Simulation summary

crystal & symmetry & theory & result \\
\hline
trigonal BaY$_{6}$Si$_{3}$B$_{6}$O$_{24}$F$_{2}$ & P3m1 & r²SCAN & rms displacement along one axis at 0 K (Ba) 0.037 Å; rms displacement along one axis at 0 K (Y) 0.034 Å; rms displacement along one axis at 0 K (Si) 0.040 Å; rms displacement along one axis at 0 K (B) 0.050 Å; rms displacement along one axis at 0 K (O) 0.053 Å; rms displacement along one axis at 0 K (F) 0.060 Å \\
beta-MoNi$_{4}$ & - & r²SCAN & rms displacement along one axis at 0 K (Mo) 0.032 Å; rms displacement along one axis at 0 K (Ni) 0.039 Å \\
LaAl3(BO3)4 & R32 & r²SCAN & rms displacement along one axis at 0 K (La) 0.033 Å; rms displacement along one axis at 0 K (Al) 0.043 Å; rms displacement along one axis at 0 K (B) 0.050 Å; rms displacement along one axis at 0 K (O) 0.052 Å \\
YAuSn & P63mc & r²SCAN & rms displacement along one axis at 0 K (Y) 0.040 Å; rms displacement along one axis at 0 K (Au) 0.036 Å; rms displacement along one axis at 0 K (Sn) 0.036 Å \\
Ba2SrSb2 & P-3m1 & r²SCAN+rVV10 & rms displacement along one axis at 0 K (Ba) 0.044 Å; rms displacement along one axis at 0 K (Sr) 0.053 Å; rms displacement along one axis at 0 K (Sb) 0.043 Å \\
orthorhombic La$_{3}$SbO$_{7}$ & Cmcm & r²SCAN & rms displacement along one axis at 0 K (La) 0.033 Å; rms displacement along one axis at 0 K (Sb) 0.029 Å; rms displacement along one axis at 0 K (O) 0.059 Å \\
CrB-type strontium monogermanide & - & r²SCAN & rms displacement along one axis at 0 K (Sr) 0.044 Å; rms displacement along one axis at 0 K (Ge) 0.045 Å \\
Cu2HfTe3 & C2/m & r²SCAN & rms displacement along one axis at 0 K (Cu) 0.050 Å; rms displacement along one axis at 0 K (Hf) 0.033 Å; rms displacement along one axis at 0 K (Te) 0.037 Å \\
orthorhombic Ca$_{2}$ZnP$_{2}$ & Cmc2$_{1}$ & r²SCAN & rms displacement along one axis at 0 K (Ca) 0.052 Å; rms displacement along one axis at 0 K (Zn) 0.047 Å; rms displacement along one axis at 0 K (P) 0.051 Å \\
MgPd2PtO6 & Cmmm & r²SCAN & rms displacement along one axis at 0 K (Mg) 0.058 Å; rms displacement along one axis at 0 K (Pd) 0.028 Å; rms displacement along one axis at 0 K (Pt) 0.026 Å; rms displacement along one axis at 0 K (O) 0.050 Å \\
cubic Cu$_{7}$Al & Fm-3m & r²SCAN & rms displacement along one axis at 0 K (Cu) 0.043 Å; rms displacement along one axis at 0 K (Al) 0.050 Å \\
monoclinic calcium thiocyanate & C2/c & r²SCAN & rms displacement along one axis at 0 K (Ca) 0.056 Å; rms displacement along one axis at 0 K (C) 0.065 Å; rms displacement along one axis at 0 K (N) 0.072 Å; rms displacement along one axis at 0 K (S) 0.065 Å \\
hexagonal Sr$_{5}$O(PO$_{4}$)$_{3}$ & P6$_{3}$/m & r²SCAN & rms displacement along one axis at 0 K (Sr) 0.041 Å; rms displacement along one axis at 0 K (P) 0.041 Å; rms displacement along one axis at 0 K (O) 0.064 Å \\
monoclinic RbLuBeF$_{6}$ & P2$_{1}$/m & r²SCAN & rms displacement along one axis at 0 K (Rb) 0.049 Å; rms displacement along one axis at 0 K (Lu) 0.030 Å; rms displacement along one axis at 0 K (Be) 0.059 Å; rms displacement along one axis at 0 K (F) 0.064 Å \\
triclinic Cu$_{3}$AuS$_{2}$ & P1 & r²SCAN & rms displacement along one axis at 0 K (Cu) 0.057 Å; rms displacement along one axis at 0 K (Au) 0.040 Å; rms displacement along one axis at 0 K (S) 0.051 Å \\
orthorhombic sulfur(II) chloride & P2$_{1}$2$_{1}$2$_{1}$ & r²SCAN+rVV10 & rms displacement along one axis at 0 K (S) 0.066 Å; rms displacement along one axis at 0 K (Cl) 0.072 Å \\
monoclinic Ca$_{2}$MgPtO$_{6}$ & P2$_{1}$/c & r²SCAN & rms displacement along one axis at 0 K (Ca) 0.049 Å; rms displacement along one axis at 0 K (Mg) 0.049 Å; rms displacement along one axis at 0 K (Pt) 0.026 Å; rms displacement along one axis at 0 K (O) 0.057 Å \\
triclinic Ga$_{7}$AlO$_{12}$ & P-1 & r²SCAN & rms displacement along one axis at 0 K (Ga) 0.036 Å; rms displacement along one axis at 0 K (Al) 0.043 Å; rms displacement along one axis at 0 K (O) 0.052 Å \\
monoclinic Sm$_{2}$(CN$_{2}$)$_{3}$ & C2/m & r²SCAN & rms displacement along one axis at 0 K (Sm) 0.032 Å; rms displacement along one axis at 0 K (C) 0.057 Å; rms displacement along one axis at 0 K (N) 0.062 Å \\
NiCrO4 & Cmcm & r²SCAN+U & rms displacement along one axis at 0 K (Ni) 0.040 Å; rms displacement along one axis at 0 K (Cr) 0.037 Å; rms displacement along one axis at 0 K (O) 0.058 Å \\
orthorhombic Cl5K2Pr & #62 & r²SCAN+rVV10 & rms displacement along one axis at 0 K (K) 0.066 Å; rms displacement along one axis at 0 K (Pr) 0.039 Å; rms displacement along one axis at 0 K (Cl) 0.062 Å \\
tetragonal BaCu$_{2}$O$_{4}$ & I4$_{1}$/a & r²SCAN & rms displacement along one axis at 0 K (Ba) 0.037 Å; rms displacement along one axis at 0 K (Cu) 0.038 Å; rms displacement along one axis at 0 K (O) 0.058 Å \\
Cr2Te2BrCl & Pmm2 & r²SCAN+rVV10 & rms displacement along one axis at 0 K (Cr) 0.045 Å; rms displacement along one axis at 0 K (Te) 0.037 Å; rms displacement along one axis at 0 K (Br) 0.049 Å; rms displacement along one axis at 0 K (Cl) 0.059 Å \\
monoclinic LiBaBS$_{3}$ & P2$_{1}$/c & r²SCAN & rms displacement along one axis at 0 K (Li) 0.101 Å; rms displacement along one axis at 0 K (Ba) 0.043 Å; rms displacement along one axis at 0 K (B) 0.062 Å; rms displacement along one axis at 0 K (S) 0.059 Å \\
cubic SrCaAuSb & F-43m & r²SCAN+rVV10 & rms displacement along one axis at 0 K (Sr) 0.045 Å; rms displacement along one axis at 0 K (Ca) 0.058 Å; rms displacement along one axis at 0 K (Au) 0.051 Å; rms displacement along one axis at 0 K (Sb) 0.042 Å \\
triclinic MnSc$_{2}$VO$_{6}$ & P1 & r²SCAN+U & rms displacement along one axis at 0 K (Mn) 0.043 Å; rms displacement along one axis at 0 K (Sc) 0.041 Å; rms displacement along one axis at 0 K (V) 0.038 Å; rms displacement along one axis at 0 K (O) 0.055 Å \\
YMn2Si2 & I4/mmm & r²SCAN & rms displacement along one axis at 0 K (Y) 0.036 Å; rms displacement along one axis at 0 K (Mn) 0.039 Å; rms displacement along one axis at 0 K (Si) 0.046 Å \\
monoclinic BaHf$_{2}$O$_{5}$ & C2/m & r²SCAN & rms displacement along one axis at 0 K (Ba) 0.040 Å; rms displacement along one axis at 0 K (Hf) 0.028 Å; rms displacement along one axis at 0 K (O) 0.059 Å \\
apatite-type Ca$_{5}$(PO$_{4}$)$_{3}$Br & - & r²SCAN & rms displacement along one axis at 0 K (Ca) 0.050 Å; rms displacement along one axis at 0 K (P) 0.041 Å; rms displacement along one axis at 0 K (O) 0.061 Å; rms displacement along one axis at 0 K (Br) 0.047 Å \\
Li2GeO3 & Cmc21 & r²SCAN & rms displacement along one axis at 0 K (Li) 0.081 Å; rms displacement along one axis at 0 K (Ge) 0.036 Å; rms displacement along one axis at 0 K (O) 0.057 Å \\
orthorhombic LaCoGe$_{2}$ & Cmcm & r²SCAN & rms displacement along one axis at 0 K (La) 0.035 Å; rms displacement along one axis at 0 K (Co) 0.044 Å; rms displacement along one axis at 0 K (Ge) 0.042 Å \\
Ba2AlNbO6 & Fm-3m & r²SCAN & rms displacement along one axis at 0 K (Ba) 0.032 Å; rms displacement along one axis at 0 K (Al) 0.046 Å; rms displacement along one axis at 0 K (Nb) 0.030 Å; rms displacement along one axis at 0 K (O) 0.054 Å \\